Simulation summary

Q: What does r2SCAN+rVV10 give for KAg<sub>2</sub>AsSe<sub>3</sub>S in Cm?
A: The electron effective mass is 0.21 m0.

Task: estimate the r2SCAN result for Zn<sub>4</sub>FeSe<sub>5</sub> in R3m.
Answer: electron effective mass 14.00 m0

Task: estimate the r2SCAN result for lapieite (CuNiSbS<sub>3</sub>).
Answer: electron effective mass 0.83 m0

Q: What does r2SCAN+rVV10 give for Rb<sub>2</sub>(SH)Br in P2<sub>1</sub>/m?
A: The electron effective mass is 0.40 m0.

Q: What does r2SCAN give for lead zirconate in Imma?
A: The electron effective mass is 0.35 m0.

Task: estimate the r2SCAN+U result for KCrF6 in R-3.
Answer: electron effective mass 13.00 m0

Q: What does r2SCAN+U+rVV10 give for In<sub>4</sub>Ti<sub>3</sub>Br<sub>12</sub> in Cm?
A: The electron effective mass is 12.00 m0.

Task: estimate the r2SCAN+rVV10 result for FrB3H8 in Cmcm.
Answer: electron effective mass 1.20 m0